DFT results

r2SCAN, harmonic run on Ti5Sn3O (P6_3/mcm, No. 193) finished: highest frequency in the r²SCAN phonon dispersion = 435 1/cm, minimum r2SCAN phonon frequency at cell-doubling zone-boundary points (negative if imaginary) = 56 1/cm, edge wavenumber ratio ν_high/ν_low for the first gap in the r2SCAN lattice vibration spectrum (1 in the absence of a gap) = 1, r2SCAN harmonic volumetric specific heat at 298 K = 2.281 MJ/(m³·K)
PBEsol run on YZrN2 (R-3m, No. 166) finished: intrinsic resistivity at 300 K = 12.1 μΩ cm
PBEsol run on Ba5Nb3O13 (P63/m) finished: modulus of rigidity = 22 GPa, modulus of elasticity = 59 GPa
r²SCAN run on Sc3GaN2 (P6_3/mmc, No. 194) finished: hyperbolic bandwidth = 0.55 eV, chroma in the L*a*b* color space = 15, perceptual lightness L* = 73, red–green coordinate a* = 6, b* (yellowness/blueness) = 14, lowest plasma energy ħω_p over all polarisations = 1.31 eV
r²SCAN run on ScZr2Bi (P4_2/mmc, No. 131) finished: theoretical energy band gap = 0.00 eV
r²SCAN run on α-ZnP2O6 finished: calculated density = 3.63 g/cm3, ΔE vs. competing phases = -35 meV atom⁻¹, cohesive energy per atom = 5.03 eV/atom; vs experimental value: ZnP2O6 (amorphous): density = 2.88 g/cm³ (melt-quenched glass)
r²SCAN run on In2TeS4 (I4/m, No. 87) finished: average volume per atom = 26.7 Å^3/atom
HSE06 run on Zn2GeS4 (I-42m) finished: theoretical energy band gap = 3.60 eV